free-standing Hf0.5Zr0.5O2 slab (parent phase: tetragonal P42/nmc, orientation: (100), cation layers: 8), indexed on a 3.6 × 3.6 × 5.2 Å cell, Hf and Zr in alternate planes, with 1 × (3 O replaced by 2 N) on each face per 37 Å² cell by HSE06 on r2SCAN+rVV10 geometries (remark: this method missed its lab check; it may have no barrier to the lower form; only metastable; the k-mesh can miss a band edge) → depth of the bulk valence band maximum below the higher of the two surface vacuum levels 7.06 eV, E_vac − E_VBM(bulk) on the side with the lower vacuum level 6.82 eV
Pca2_1 ZrO2 (001) slab in vacuum (8 cation layers), polar axis c, with 2 H2O taken up on each face per 27 Å² cell, faces named by its polarization as cut by r2SCAN+rVV10 (remark: not checked against measurements; the film left that phase as it relaxed, and what it became depends on the search; sensitive to the arrangement of H; the k-mesh can miss a band edge) → ionisation energy I of the surface with negative bound charge 5.24 eV, depth of the conduction band minimum below the vacuum level of the positive polar face 0.73 eV, electron affinity of the negative polar surface 0.74 eV